Computed values

DFT (PBEsol) gives Ag2HgCl2Br2 (C2, monoclinic) (+1.12% shear, axes [001] and [010]) (remark: doubtful) a mean electronic relative permittivity of 4.525 and a long-wavelength refractive index (mean over directions) of 2.127.
DFT (PBEsol) gives ordered Mg0.4Cd0.6S0.2Se0.8 (R3m, rhombohedral) (+1.5% isotropic strain within the (0001) plane) (remark: doubtful) a mean electronic relative permittivity of 6.278 and a long-wavelength refractive index (mean over directions) of 2.506.
DFT (PBEsol) predicts that Sc2Se3 (R-3c, rhombohedral) (remark: doubtful) has a mean electronic relative permittivity of 10.78 and a long-wavelength refractive index (mean over directions) of 3.283.
DFT-LDA predicts that Na2LiRhH6 (Fm-3m, cubic) has a mean electronic relative permittivity of 4.463, a long-wavelength refractive index (mean over directions) of 2.113 and a birefringence (extraordinary less ordinary index) of 0.000.
GAM predicts that ScMg3AlO6 (R3m, rhombohedral) has a mean electronic relative permittivity of 3.249, a long-wavelength refractive index (mean over directions) of 1.802 and a birefringence (extraordinary less ordinary index) of -0.098.
Experiment gives unstrained SiO2 (amorphous) an electronic permittivity of 2.15 (high-frequency dielectric constant). Experiment gives unstrained SiO2 (amorphous, fused quartz) a refractive index of 1.46 (visible). EV93 gives SiO2 (C2, monoclinic) (-1.5% [100] uniaxial strain) a mean electronic relative permittivity of 2.014 and a long-wavelength refractive index (mean over directions) of 1.419.
In the lab, BeO (P63mc) shows a refractive index of 1.71 (average index). In the lab, BeO (bromellite, P63mc) shows a size of the birefringence of 0.015 (at 589 nm). In the lab, BeO (wurtzite, P63mc) shows an electronic permittivity of 2.95. DFT (PBEsol) predicts that BeO (F-43m) has a mean electronic relative permittivity of 3.139, a long-wavelength refractive index (mean over directions) of 1.772 and a birefringence (extraordinary less ordinary index) of 0.000.
DFT (PBEsol) predicts that CsRb2TaPo4 (I-42m) (remark: doubtful) has a mean electronic relative permittivity of 5.887 and a long-wavelength refractive index (mean over directions) of 2.426.
DFT-LDA predicts that CdTl2Cl2 (I4/mmm, tetragonal) has a mean electronic relative permittivity of 5.070 and a long-wavelength refractive index (mean over directions) of 2.252.
r2SCAN meta-GGA predicts that ordered K0.5Na0.5Mg0.5Zn0.5P (Pmm2, orthorhombic) has a mean electronic relative permittivity of 6.639 and a long-wavelength refractive index (mean over directions) of 2.577.
r2SCAN meta-GGA predicts that ordered Sn0.5Ge0.5C (Cmmm, orthorhombic) has a mean electronic relative permittivity of 8.152 and a long-wavelength refractive index (mean over directions) of 2.855.
Measurements on Sr2Nb2O7 (Cmc21) find a refractive index of 2.16 (at 589 nm, middle principal value). DFT (PBEsol) predicts that Sr2Nb2O7 (C2/m) has a mean electronic relative permittivity of 3.467 and a long-wavelength refractive index (mean over directions) of 1.862.
DFT (PBEsol) gives Ac2NOBr (I-4m2) (remark: doubtful) a mean electronic relative permittivity of 5.559 and a long-wavelength refractive index (mean over directions) of 2.358.
AM05 gives TeSeO6 (R-3, rhombohedral) (+1.2% [0001] uniaxial strain) (remark: doubtful) a mean electronic relative permittivity of 6.096 and a long-wavelength refractive index (mean over directions) of 2.469.
r2SCAN meta-GGA predicts that CsCP (R3m, rhombohedral) has a mean electronic relative permittivity of 2.509, a long-wavelength refractive index (mean over directions) of 1.584 and a birefringence (extraordinary less ordinary index) of 0.191.
DFT (PBEsol) gives In3Ga2Al2P7 (I-4m2) (remark: doubtful) a mean electronic relative permittivity of 10.18, a mean lattice thermal conductivity at 300 K of 24.35 W/(m K), a lattice thermal conductivity across the c axis at 300 K of 29.23 W/(m K), a mean lattice thermal conductivity at 300 K with a single isotope of each element of 24.60 W/(m K) and a long-wavelength refractive index (mean over directions) of 3.191.